An atomically thin sheet of VTe₂ was studied in LDA, where its magnetic moment equals 0.29 μB per atom.
Within LDA, an atomically thin sheet of CoCl₂ (two layers, turned 180°, Cl over a deeper Cl) is found to have a magnetic moment of 1.00 μB per atom.
Within PBE, FeCoPt (I4mm) is found to have a magnetic moment of 1.59 μB per atom.
A sheet of VAsBr (two layers, parallel, As over Br) was studied in LDA, where its magnetic moment equals 0.17 μB per atom.